DFT results

Compound  Space group  Functional  Result
C<sub>16</sub>H<sub>15</sub>N<sub>3</sub>O<sub>2</sub>S  P-1  r²SCAN+rVV10  principal component of the electric field gradient at the sulfur site 2.22 ×10²¹ V/m²; EFG asymmetry parameter η at the S site 0.53; S quadrupolar coupling magnitude 3.72 MHz; highest S NQR frequency 1.94 MHz
Ti<sub>2</sub>Ga<sub>3</sub>Al  Cmmm  r2SCAN  3d-projected electron count per Ti site in the occupied bands 3.1; band center ε_3d − E<sub>F</sub> of occupied Ti states -1.77 eV; 4s-projected electron count per Ga site in the occupied bands 1.0; band center ε_4s − E<sub>F</sub> of occupied Ga states -6.98 eV; 4p-projected electron count per Ga site in the occupied bands 2.3; band center ε_4p − E<sub>F</sub> of occupied Ga states -3.80 eV
Bi<sub>2</sub>InS<sub>4</sub>Cl  C2/m  r²SCAN+rVV10  m* of holes at 4° from the a-axis 0.53 mₑ; m*<sub>h</sub>,b 0.61 mₑ; effective mass of holes at 4° to the ab-plane normal 3.0 mₑ
La<sub>3</sub>Ag<sub>4</sub>Ga<sub>4</sub>  Immm  r2SCAN  L* (CIELAB colour) 76; CIE a* -2; b* coordinate in CIELAB colour space 7; CIELAB chroma 7
HfZr2Bi3  Cmcm  r²SCAN+rVV10  Zr quadrupolar coupling magnitude 11.9 MHz; highest Zr NQR frequency 3.48 MHz
Rh<sub>2</sub>Au<sub>2</sub>Zn<sub>3</sub>  R-3m  r2SCAN  worst-axis ρ<sub>0λ</sub> 15.6 ×10⁻¹⁶ Ω m²
C<sub>18</sub>H<sub>8</sub>B<sub>2</sub>N<sub>4</sub>S<sub>4</sub>  P-1  r²SCAN+rVV10 shifted to the HSE06 gap  refractive index at 589 nm at 5° to the c axis 0.94; RI at 589 nm (almost normal to the bc plane) 2.21; RI at 589 nm (vibration direction 13° from b) 2.35
Rb<sub>2</sub>ScPu<sub>3</sub>O<sub>12</sub>  C2/m  r²SCAN+U  volume 18 Å³/atom
Na<sub>2</sub>CaMnAl<sub>2</sub>(PO<sub>4</sub>)<sub>2</sub>(OH)<sub>2</sub>F<sub>4</sub>  P-1  r²SCAN+U shifted to the HSE06 gap  direct absorption onset at α = 1 μm⁻¹ 7.25 eV; theoretical absorption onset relative to the band gap 1.20 eV; direct absorption onset at α = 10 μm⁻¹ 8.74 eV; α at 589 nm (direct transitions only) 0.00 per μm; ideal solar cell efficiency η (thickness L = 0.5 μm, direct absorption) 0.0 %
HfZrPd<sub>2</sub>Cu<sub>2</sub>In<sub>2</sub>  P-4m2  r2SCAN  wavelength at the reflectance minimum 480 nm; reflectance at the dip 37 %
LaCuHf<sub>2</sub>N<sub>4</sub>  Cmcm  r2SCAN  band gap pressure coefficient -14.4 meV/GPa; theoretical V(dE_g/dV) 2.95 eV; theoretical dE_g^dir/d ln V 2.31 eV; bulk modulus under hydrostatic loading 204 GPa
SrBiBS<sub>4</sub>  P2<sub>1</sub>/m  r2SCAN  mean Bader effective charge Q<sub>B</sub> of Sr 1.57 e; mean Bader effective charge Q<sub>B</sub> of Bi 1.42 e; mean Bader effective charge Q<sub>B</sub> of B 1.62 e; mean Bader effective charge Q<sub>B</sub> of S -1.15 e
Sc3BO6  Cmc21  r2SCAN  mean Bader effective charge Q<sub>B</sub> of Sc 2.10 e; mean Bader effective charge Q<sub>B</sub> of B 2.41 e; mean Bader effective charge Q<sub>B</sub> of O -1.45 e
In2SnSe4  P-42m  HSE06  theoretical direct gap E<sub>g</sub>^dir 1.52 eV; theoretical E<sub>g</sub> (with SOC) 0.71 eV; theoretical direct gap E<sub>g</sub>,dir with spin-orbit coupling included 1.50 eV
Ac3Nb2N5S2  I4/mmm  r²SCAN shifted to the HSE06 gap  theoretical absorption onset relative to the band gap 0.24 eV; direct absorption onset at α = 10 μm⁻¹ 1.67 eV; α at 589 nm (direct transitions only) 13 per μm; ideal solar cell efficiency η (thickness L = 0.5 μm, direct absorption) 18.9 %
C<sub>8</sub>H<sub>8</sub>F<sub>6</sub>N<sub>2</sub>O<sub>4</sub>S<sub>2</sub>  Cc  r²SCAN+rVV10  m*<sub>h</sub>,b 17 mₑ; effective mass of holes at 17° to the c-axis 24 mₑ